Simulation summary

Sn5O2(PO4)2 (space group P-1) by r²SCAN => elastic stiffness constant C45 0.0 GPa, elastic stiffness constant C46 1.9 GPa, elastic stiffness constant C56 -0.6 GPa
VMoO5 (space group Cm) by r2SCAN+U => splitting between the top valence band and the next same-spin band 1.78 eV
Al2VTi (space group P4/mmm, No. 123) by r²SCAN => reflectance (λ = 450 nm) 54 %, reflectance (λ = 550 nm) 52 %, reflectance (λ = 633 nm) 53 %, reflectance (λ = 650 nm) 53 %
NiCu2GeSe4 (space group C2, No. 5) by r²SCAN => net spin moment 0.0 μB per atom
CoMgBiO5 (space group P21/c, No. 14) by r2SCAN+U => V_zz(Bi) -21.0 ×10²¹ V/m², asymmetry parameter of the electric field gradient at Bi 0.51, size of the Bi NMR quadrupolar coupling C_Q 214 MHz, position of the highest-frequency peak in the bismuth NQR spectrum 34.9 MHz, V_zz(Mg) 0.93 ×10²¹ V/m², asymmetry parameter of the electric field gradient at Mg 0.90
TiNb5 (space group C2/m) by r²SCAN => elastic stiffness constant C11 227 GPa, elastic stiffness constant C12 134 GPa, elastic stiffness constant C13 127 GPa, elastic stiffness constant C22 198 GPa, elastic stiffness constant C23 157 GPa, elastic stiffness constant C33 203 GPa
CsP (space group P212121, No. 19) by r2SCAN+rVV10 => energy spacing of the two uppermost valence bands 0.03 eV
Co4Zr4Y5 (space group I4/m, No. 87) by r²SCAN => Y 4d partial density of states at the Fermi level per eV per Y atom 0.50, Zr 4d partial density of states at the Fermi level per eV per Zr atom 0.81, Co 3d partial density of states at the Fermi level per eV per Co atom 0.31
Rh2AlBa5O11 (space group Pnma, No. 62) by r²SCAN => depth of the opposite-spin VBM below the overall VBM 0.36 eV, conduction band edge splitting ΔE_c between spin channels 2.21 eV
TaZr14Sc (space group Amm2, No. 38) by r²SCAN => unscreened plasma frequency 2.19 eV, √⟨v_F²⟩ 1.93 ×10⁵ m/s, ρλ 21.7 ×10⁻¹⁶ Ω m², minimum unscreened plasma frequency 1.59 eV, ω_p,max 2.44 eV, product of resistivity and electron mean free path along the most favourable axis 16.7 ×10⁻¹⁶ Ω m²
Rh2Zr6Sc (space group C2/m, No. 12) by r²SCAN => optical dielectric constant (real part, 633 nm) -3.7, Im(ε) at 633 nm 24
NpHI6 (space group C2/m) by r2SCAN+rVV10 => largest sphere-integrated spin magnetisation 2.80 μ_B
SnGa2Au6 (space group C2/m, No. 12) by r²SCAN => average volume per atom 19 Å³/atom
Sn3Se2S (space group Immm) by r2SCAN+rVV10 => reflectance (λ = 450 nm) 67 %, reflectance (λ = 550 nm) 60 %, reflectance (λ = 633 nm) 59 %, reflectance (λ = 650 nm) 59 %
Bi2Sn3In7 (space group P2/m, No. 10) by r²SCAN => reflectance (λ = 450 nm) 83 %, reflectance (λ = 550 nm) 84 %, reflectance (λ = 633 nm) 84 %, reflectance (λ = 650 nm) 84 %
Sc4HfAu5 (space group P4/mmm) by r²SCAN => mean Sc Bader volume 11.0 Å³, mean Hf Bader volume 14.6 Å³, mean Au Bader volume 27.1 Å³